We ran HLE16 on Al2In4SbPAs4 (space group Cm) and found that its hole mass (harmonic mean over directions) is 0.149 m_e.